First-principles data

When triclinic C₁₄H₁₄N₄O₄ (P-1) is calculated with DFT (LDA), the theoretical band gap is 1.47 eV. We ran DFT-r2SCAN on monoclinic AuW₂ (C2/m) and found that its volume is 16.4 Å³/atom. When PdNi6Ag3Sn2 (P-3m1) (on the lattice of PdNi6Cu3Sn2) is calculated with vdW-DF, the density of states within about 0.4 eV of the Fermi level is 0.654 states/eV per atom. We ran DFT-HSE06 on tetragonal Ir₂SrSiGe (I4mm) and found that its lowest optical phonon at the zone centre (negative if imaginary) is 128.2 cm⁻¹. We ran PBEsol+DMFT on trigonal Mo₂VHfN₄ (P3m1) (-1% equibiaxial strain in (0001)) and found that its largest lasting moment of a d shell in the paramagnet is 0.437 μB, its largest instantaneous moment of a d shell is 1.770 μB and its mass enhancement of the quasiparticles is 1.395. We ran DFT-HSE06 on trigonal AlIn₃P₃As (P3m1) (-1.5% equibiaxial strain in (0001)) and found that its theoretical smallest direct gap is 1.380 eV, its hole mass (harmonic mean over directions) is 0.235 m_e, its energy relative to the unstrained cell is 5.492 meV/atom and its mean in-plane stress, positive in tension is -2.380 GPa. We ran DFT-r2SCAN on MgCu2TiTe4 (I-42m) (remark: doubtful) and found that its hole mass (harmonic mean over directions) is 2.332 m_e. When Hf4Co2Cu (R-3m) (-1.2% uniaxial strain along [0001]) is calculated with optB88-vdW, the density of states within about 0.2 eV of the Fermi level is 1.038 states/eV per atom.